Calculated properties

| Compound | Case | Method | Remark | Change in adsorption energy relative to the clean surface (positive = weaker binding) [eV] |
|---|---|---|---|---|
| H2O adsorbed at Rh(111) with 2.5 nm⁻² of pre-adsorbed Me-amd | 1.57 nm² cell, Me-amd: N,N'-dimethylacetamidinate | RPBE//rev-vdW-DF2 | the same calculation in rev-vdW-DF2 missed its lab check on clean surfaces; the clean surface's cell may differ in width; it binds differently on the clean surface | -0.12 |
| SiH3(ads) on (CH3)3CN-precovered Mo(321) with a (CH3)3CN areal density of 3.0 × 10^14 cm⁻² | 1.67 nm² cell | r²SCAN+rVV10//rev-vdW-DF2 | the same calculation in rev-vdW-DF2 missed its lab check on clean surfaces; the layer has a lower arrangement that the search missed; the search may have missed a lower arrangement of the layer; the clean surface's cell may differ in width | -0.15 |
| NH2 adsorbed on Ru(10-15) in the presence of 1.8 preadsorbed ethylbenzene molecules per nm² | 1.69 nm² cell, PhEt: ethylbenzene | RPBE//rev-vdW-DF2 | the same calculation in rev-vdW-DF2 missed its lab check on clean surfaces; the clean surface's cell may differ in width | 0.24 |